DFT results

LaIrGe (space group P-6m2) | DFT-PBEsol | bulk elastic modulus 108 GPa
geikielite (MgTiO3) (space group R-3), -3.6% uniaxial strain along [1-100] | DFT-PBEsol | softest optical mode frequency at q = 0 (negative if unstable) 220.0 1/cm | average ε∞ 4.744 | isotropically averaged refractive index n(λ → ∞) 2.178 [experimental value: unstrained MgTiO3 (geikielite (hexagonal), R-3): refractive index = 2.19 (mean index)]
tetragonal ZrTi2Mo intermetallic (space group P4/mmm) | PET-OMat-S (machine-learned potential) (remark: doubtful: the cell is unstable against strain in DFT) | C44 1.50 GPa | Poisson's ratio (Voigt–Reuss–Hill average) 0.450
V6Pd2CuAu (space group Amm2), -2% uniaxial strain along [001] | DFT-r2SCAN (remark: without LO-TO splitting) | top zone-centre optical mode 319 1/cm
MoSi2-type Ti2Pd, under biaxial strain of -1.5% in the (100) plane | DFT-HSE06 | density of electronic states g(E) within roughly 0.2 eV on either side of the Fermi level 0.457 states/eV per atom | mean carrier speed at the Fermi energy 5.754 10⁵ m/s | strain energy Es 6.306 meV atom⁻¹ | mean biaxial stress (tension positive) -4.003 GPa
tetragonal Sc2SbAs (space group P4/mmm) | DFT (LDA) | density of electronic states g(E) within roughly 0.4 eV on either side of the Fermi level 0.182 states/eV per atom | alloy formation enthalpy from the Fm-3m parent compounds ScSb and ScAs 63.39 meV atom⁻¹
cubic TaV3Pt4Al4 intermetallic (space group P-43m) | BEEF-vdW | Voigt–Reuss–Hill shear modulus 60.91 GPa | Young's modulus (Voigt–Reuss–Hill average) 161.5 GPa | highest Γ-point phonon frequency of the simulation cell 327.6 1/cm | alloy formation enthalpy from the F-43m parent compounds TaPtAl and VPtAl 9.632 meV atom⁻¹ | Poisson's ratio (Voigt–Reuss–Hill average) 0.326 | vL (polycrystal) 4.950 km/s
triclinic Sc2AsPSe6Te2 (space group P1) | DFT-HSE06 | theoretical band gap 1.12 eV
rhombohedral potassium sodium gold phosphide (KNa2Au3P2) (space group R-3m) | DFT-HSE06 | volume per atom 23.8 Å3/atom
hexagonal ZrAuAl intermetallic (space group P63mc) | PET-OMat-S (machine-learned potential) | C44 69.47 GPa | Poisson's ratio (Voigt–Reuss–Hill average) 0.275 | vL (polycrystal) 4.647 km/s | isotropic aggregate VS 2.590 km/s | Debye temperature from elastic wave velocities 322.1 K
tetragonal Ta4NiAl intermetallic (space group I422) | DFT (LDA) | volume per atom 15.7 Å3/atom
monoclinic LaAlSeS (space group Pm) | AM05 | volume per atom 22.2 Å3/atom
D022 VNi3 (space group I4/mmm), under biaxial strain of +0.75% in the (001) plane | DFT-PBEsol | softest optical mode frequency at q = 0 (negative if unstable) 211.4 1/cm
rhombohedral In5PBi2Sb2 (space group R3m) | MACE-MPA-0 (machine-learned potential) (remark: without LO-TO splitting) | top zone-centre optical mode 266 1/cm
triclinic ZnPbSn2P3Sb (space group P1), under biaxial strain of -0.5% in the (100) plane | DFT-HSE06 | theoretical band gap 0.48 eV
rhombohedral rubidium silver fluoride (RbAgF2) (space group R-3m) | BEEF-vdW | formation energy -2.00 eV/atom
tetragonal silver cobalt tin sulfide (Ag2CoSnS4) (space group I-42m) | PBEsol+SOC | magnetic moment 0.00 μB per atom
PtCu2Al (space group F-43m) | MS-PBEl | density of electronic states g(E) within roughly 0.2 eV on either side of the Fermi level 0.318 states/eV per atom | mean carrier speed at the Fermi energy 10.09 10⁵ m/s
tetragonal Hg2SSe (space group I-42d) | DFT-r2SCAN | softest optical mode frequency at q = 0 (negative if unstable) 14.78 1/cm
Mo2WN6 (space group C222) | DFT-PBEsol (remark: doubtful) | average ε∞ 13.88 | isotropically averaged refractive index n(λ → ∞) 3.725
cubic Sc6Zn2CO (space group Fm-3m) | DFT-r2SCAN (remark: doubtful: the cell and its end members may not have kept one structure) | alloy formation enthalpy from the Pm-3m parent compounds Sc3ZnO and Sc3ZnC -47.16 meV atom⁻¹
HgSe (space group P3221), -0.75% uniaxial strain along [1-100] | DFT-PBEsol | strain energy Es 0.136 meV atom⁻¹ | uniaxial stress (tension positive) -0.244 GPa
orthorhombic titanium vanadium molybdenum nitride (Ti2VMoN2) (space group Imm2) | HISS+SOC | theoretical band gap 0.00 eV
orthorhombic TaPt intermetallic (space group Pmma) | DFT-r2SCAN | density of electronic states g(E) within roughly 0.2 eV on either side of the Fermi level 0.770 states/eV per atom | mean carrier speed at the Fermi energy 4.052 10⁵ m/s | Voigt–Reuss–Hill shear modulus 103.6 GPa | Young's modulus (Voigt–Reuss–Hill average) 275.0 GPa | Poisson's ratio (Voigt–Reuss–Hill average) 0.327 | vL (polycrystal) 4.579 km/s
TaRhAu2 (space group P4/mmm) | PET-OMAD-S (machine-learned potential) (remark: doubtful: it relaxed to a cell whose proportions differ from the given one's by over 8%) | C44 64.26 GPa | Poisson's ratio (Voigt–Reuss–Hill average) 0.432 | vL (polycrystal) 3.847 km/s | isotropic aggregate VS 1.327 km/s | Debye temperature from elastic wave velocities 178.3 K
hexagonal FeNi5 intermetallic (space group P-62m) | MEAM (force field) (remark: without LO-TO splitting) | top zone-centre optical mode 297 1/cm
LaLuO3 (space group P-6m2) | DFT-PBEsol (remark: without LO-TO splitting) | top zone-centre optical mode 624 1/cm
rhombohedral SrCu intermetallic (space group R-3m) | vdW-DF-C09 | formation energy -0.05 eV/atom
rhombohedral lead hafnium oxide (PbHfO3) (space group R3m), at a pressure of 10 GPa | DFT-PBEsol (remark: without LO-TO splitting) | top zone-centre optical mode 653 1/cm
cubic PdGaSn intermetallic (space group F-43m) | RPA@r2SCAN | formation energy -0.42 eV/atom
monoclinic BeZn2CdSeTe3 (space group Pm) | DFT-HSE06 | volume per atom 27.2 Å3/atom
orthorhombic WMoRh2 intermetallic (space group Pmm2) | HSEsol | density of electronic states g(E) within roughly 0.2 eV on either side of the Fermi level 0.599 states/eV per atom